Simulation summary

According to r2SCAN+rVV10//rev-vdW-DF2, the decomposition of HCN* into CN* and H* over the Mo/Si-terminated (110) facet of MoSi₂ in its tetragonal phase (remark: not checked against measurements) has a reaction energy E_rxn, non-interacting separate adsorbates of 1.01 eV.

According to rev-vdW-DF2, CH₂NH₂* → CHNH₂* + H* on the Si/Ti-terminated C54-TiSi₂(131) surface (lattice parameters a < b < c) (remark: not checked against measurements) has a reaction energy E_rxn, non-interacting separate adsorbates of 0.10 eV.

According to rev-vdW-DF2, CCCC* dissociation into CCC* and C* on the Al-terminated γ-TiAl(110) surface (remark: not checked against measurements) has a reaction energy E_rxn, non-interacting separate adsorbates of -0.66 eV.

At the r2SCAN+rVV10//rev-vdW-DF2 level, *CH₃CHO → *CH₃CO + *H over Mo(110) (remark: not checked against measurements) shows a reaction energy E_rxn, non-interacting separate adsorbates of -0.60 eV.

At the RPBE//rev-vdW-DF2 level, the reaction Al(CH3CH(CH2)CH3)2(N(CH3)2)* → Al(CH3CH(CH2)CH3)2* + N(CH3)2* on Al-terminated Al3Ta(110) (remark: this method puts whole depositions too far uphill) shows a reaction energy E_rxn, non-interacting separate adsorbates of -0.04 eV.

According to RPBE//r2SCAN+rVV10, the etch step (*N)SiF3 + HF(g) → *NH + SiF4(g) (HF breaking the last Si-N back bond; once the site has reacted with 2 HF) on amorphous Si₃N₄ terminated with 4.3 F atoms and 4.3 NH groups per nm² (at the Si that starts bonded to F at 1.57, F at 1.58, F at 1.58 and N at 1.67 Å, whose 1.67 Å bond breaks, 1.16 nm² cell) (remark: not checked against measurements; its edge-sharing tetrahedra may be unusually reactive; one patch of a glass that a learned potential made; one site of one small amorphous model; the surface is metastable, as it has a lower form) has a ΣE(isolated products) − ΣE(isolated reactants) of -0.81 eV, a final-state energy relative to the separated reactants (products still adsorbed) of -0.65 eV and an energy required to desorb the volatile reaction product of -0.17 eV.

According to rev-vdW-DF2//r2SCAN+rVV10, the reaction [C4H9S]* + Hf(OtBu)4 → OtBu* + [C4H9S]Hf(OtBu)3 (Hf(OtBu)4 = tetrakis(tert-butoxo)hafnium) at a full inhibitor layer of butanethiol (bound by BuSH + OH* → C4H9S* + H2O; 3.3 per nm²) on amorphous HfO2 with 6.7 OH per nm² (1.19 nm² cell) (remark: not checked against measurements; one patch of a glass that a learned potential made; the separated products may be too high) has a ΔEr for non-interacting reactants going to non-interacting products of 0.37 eV.

According to optB88-vdW//rev-vdW-DF2, *H₂O → *OH + *H over Ru(0001) (remark: not checked against measurements) has a reaction energy E_rxn, non-interacting separate adsorbates of -0.49 eV.

At the HSE06-D3(BJ)//r2SCAN+rVV10 level, the etch step (*Si)2Si(OH)2 + OH(g) → (*Si)Si(OH)3 + *Si• (OH• breaking the Si-Si back bond; once the site has reacted with 1 H2O) on mono-H-terminated Si(100)-(2×1) (one H bonded to each dimer atom) (1.18 nm² cell) (remark: not checked against measurements) shows a reaction energy from the separated reactants to the product, at the best site found of -2.83 eV.

According to RPBE//rev-vdW-DF2, the reaction Ru(cyclo[C(CHCH3)CHCHCHCH])* → Ru* + cyclo[C(CHCH3)CHCHCHCH]* on Ru/Si-terminated CsCl-type RuSi(110) (remark: this method puts whole depositions too far uphill) has a reaction energy E_rxn, non-interacting separate adsorbates of 1.50 eV.

At the r2SCAN+rVV10//rev-vdW-DF2 level, Ta(NH₃)F₂(ads) → TaF₂(ads) + NH₃(ads) on ε-TaN(10-11) (N termination) (remark: this method puts whole depositions too far uphill) shows a reaction energy E_rxn, non-interacting separate adsorbates of -0.41 eV.

According to optB88-vdW//rev-vdW-DF2, Cl transfer from adsorbed SiCl₂N(C(CH₃)(NCH(CH₃)₂))(CH(CH₃)₂) to the Co/Si-terminated CoSi(100) surface (forming SiClN(C(CH₃)(NCH(CH₃)₂))(CH(CH₃)₂)* and Cl*) (remark: not checked against measurements) has a reaction energy E_rxn, non-interacting separate adsorbates of 0.26 eV.

At the optB88-vdW//r2SCAN+rVV10 level, the reaction O-H* + Hf(MeCp)2Me(OMe) → O-Hf(MeCp)2(OMe)* + CH4 (Hf(MeCp)2Me(OMe) = methoxo(methyl)bis(methylcyclopentadienyl)hafnium) on hydroxylated m-ZrO₂(-111) surface (4.5 bridging OH/nm²) (1.33 nm² cell) (remark: not checked against measurements; other bonds change too) shows an E(adsorbed products) − E(separated reactants) of -3.36 eV, a ΔEr for non-interacting reactants going to non-interacting products of -3.11 eV and an energy cost of desorbing the volatile by-product of 0.25 eV.

According to RPBE//r2SCAN+rVV10, the reaction F* + BF2* → BF3 (ligand's removal by a reducing agent's fragment; following BF3 → BF2* + F*; the grafted B is bonded to two Rh of the surface) on clean Rh(111) (0.99 nm² cell) (remark: not checked against measurements; its electronic state is in doubt; r2SCAN+rVV10's magnetism here may be an artefact) has a reaction energy including product desorption of -1.54 eV, a reaction energy with products still adsorbed of -1.30 eV and an energy needed to release the adsorbed product into the gas phase of -0.25 eV.

According to RPBE//rev-vdW-DF2, the reaction cyclo[C(CH)CCHCHCH]* → cyclo[CCCHCHCH]* + CH* on Al/Sc-terminated Al3Sc(111) (remark: not checked against measurements) has a reaction energy E_rxn, non-interacting separate adsorbates of 0.31 eV.

At the optB88-vdW//r2SCAN+rVV10 level, the reaction O-H* + Hf(OiPr)4 → O-Hf(OiPr)3* + iPrOH (Hf(OiPr)4 = tetraisopropoxohafnium) on a-SiO₂ with a surface OH coverage of 4.1 per nm² (1.45 nm² cell) (remark: not checked against measurements; one patch of a glass that a learned potential made; the slab has a lower form) shows an E(adsorbed products) − E(separated reactants) of -2.40 eV, a ΔEr for non-interacting reactants going to non-interacting products of -1.41 eV and an energy cost of desorbing the volatile by-product of 1.00 eV.

According to rev-vdW-DF2//r2SCAN+rVV10, the reaction O-H* + WF6 → O-WF5* + HF at a full inhibitor layer of bis(dimethylamino)dimethylsilane (bound by SiMe2(NMe2)2 + H* → SiC4H12N* + C2H7N; 1.8 per nm²), less one molecule per cell, on a-Al₂O₃ with a surface OH coverage of 7.2 per nm² (1.11 nm² cell) (remark: not checked against measurements; one patch of a glass that a learned potential made; other bonds change too; the slab has a lower form) has an E(adsorbed products) − E(separated reactants) of -1.63 eV and a ΔEr for non-interacting reactants going to non-interacting products of -0.88 eV.

At the r2SCAN+rVV10 level, the reaction [C4H10N]* + HfCp(NMe2)3 → NMe2* + [C4H10N]Hf(C5H5)(NMe2)2 (HfCp(NMe2)3 = (cyclopentadienyl)tris(dimethylamido)hafnium) at a full inhibitor layer of butylamine (bound by BuNH2 → C4H10N* + ½ H2; 6.1 per nm²), less one molecule per cell, on clean Cu(111) (1.48 nm² cell) (remark: not checked against measurements) shows an E(adsorbed products) − E(separated reactants) of -0.20 eV and a ΔEr for non-interacting reactants going to non-interacting products of 0.73 eV.

At the r2SCAN+rVV10//rev-vdW-DF2 level, the decomposition of chemisorbed or physisorbed CH₃CH₂CH₂CH₂ to surface-bound CH₃CH₂CH₂CH and H on Ni/Si-terminated NiSi(111) (remark: not checked against measurements) shows a reaction energy E_rxn, non-interacting separate adsorbates of 0.03 eV.

At the HSE06-D3(BJ)//r2SCAN+rVV10 with a CCSD(T) cluster correction level, the reaction SiH3* + H* → SiH2* + H2(g) (elimination from an adsorbed fragment; the group's H leaves with the other site's H, and its Si atom bonds to that site) at two neighbouring top atoms (Si-SiH3 and Si-H) on (0001)-oriented 4H-SiC with an otherwise H-saturated surface (0.98 nm² cell) (remark: not checked against measurements) shows a ΔE_rxn (to separated products) of 1.62 eV, a reaction energy (to the adsorbed products, before desorption) of 1.58 eV and an energy change on desorption of the product molecule (adsorbed → gas) of 0.05 eV.

According to optB88-vdW//rev-vdW-DF2, Rh(CH₃)(PF₃)₂* dissociation into Rh(PF₃)₂* and CH₃* on the Al/Rh-terminated RhAl(110) surface (remark: this method puts whole depositions too far uphill) has a reaction energy E_rxn, non-interacting separate adsorbates of -0.54 eV.

According to RPBE//rev-vdW-DF2, the reaction NH3* + I* → NH2* + HI* on Mo/N-terminated β-Mo2N(001) (remark: not checked against measurements; the program warned about an electronic state) has a reaction energy E_rxn, non-interacting separate adsorbates of 2.11 eV.

According to rev-vdW-DF2//r2SCAN+rVV10, the reaction O-H* + HfCl4 → O-HfCl3* + HCl at a full inhibitor layer of butanethiol (bound by BuSH + OH* → C4H9S* + H2O; 3.1 per nm²), less one molecule per cell, on a-Ta₂O₅ with a surface OH coverage of 4.7 per nm² (1.27 nm² cell) (remark: not checked against measurements; one patch of a glass that a learned potential made; the slab has a lower form) has an E(adsorbed products) − E(separated reactants) of -0.91 eV.

At the ωB97M-V//r2SCAN+rVV10 level, the ligand transfer F* + BCl3 → Cl* + BFCl2, which hands Cl to a top Al atom (originally bonded to 5 F) on α-AlF3(01-12) at its fivefold site (1.92 nm² cell) (remark: not checked against measurements; the ligand ends on another atom) shows an energy change of reaction, separated reactants to products after desorption of -0.30 eV and an energy of the desorbed gaseous product relative to its adsorbed state of 0.33 eV.